DFT results

In<sub>3</sub>GaAsSb<sub>3</sub> (11-20) surface (space group R3m), t<sub>film</sub> = 6.7 Å
functional: DFT (PBEsol)
electron affinity: 4.56 eV

Rb<sub>2</sub>TiCl<sub>4</sub>Br<sub>2</sub> (101) surface (space group I4/mmm), t<sub>film</sub> = 11.7 Å
functional: HSE06 hybrid DFT
electron affinity: 4.03 eV

titanium disulfide (TiS<sub>2</sub>) (space group R3m), 2D form, number of layers: 2
functional: r2SCAN+D3(BJ)
remark: doubtful
electron affinity: 6.04 eV

zinc germanium nitride (ZnGeN<sub>2</sub>) (space group I-42d), (110) surface, t<sub>film</sub> = 9.6 Å
functional: HSE06 hybrid DFT
electron affinity: 3.82 eV

InSiTe<sub>3</sub> (space group P-31m), 2D form, number of layers: 3
functional: r2SCAN+D4
electron affinity: 4.52 eV

vanadium oxytrifluoride (VOF<sub>3</sub>) (space group P2<sub>1</sub>/c), 2D form, number of layers: 2
functional: HSE06+D3(BJ)
electron affinity: 5.87 eV

eta-uranium trioxide (100) surface, t<sub>film</sub> = 13.0 Å
functional: DFT (PBEsol)
electron affinity: 5.26 eV

Ag<sub>2</sub>HfCl<sub>6</sub>, 2D form
functional: r2SCAN meta-GGA
electron affinity: 4.11 eV

Mg<sub>2</sub>SnSiAs<sub>4</sub> (100) surface (space group I-4), t<sub>film</sub> = 15.0 Å
functional: DFT-LDA
electron affinity: 3.87 eV

barium orthogermanate (Ba<sub>2</sub>GeO<sub>4</sub>) (space group I4/mmm), (001) surface, t<sub>film</sub> = 12.9 Å
functional: DFT-LDA
electron affinity: 1.16 eV

AlAsSiS, 2D form
functional: PBEsol+D3(BJ)
remark: doubtful
electron affinity: 4.02 eV

barium magnesium fluoride (BaMgF<sub>4</sub>), slab model of the (010) surface, approx. thickness 7 Å, Cl instead of the outermost F
functional: DFT-LDA
electron affinity: 3.42 eV